DFT results

According to DFT (PBE), a HfNbCN(11$\bar{2}$0) slab in R3m (6.4 Å film) has a work function of 3.60 eV.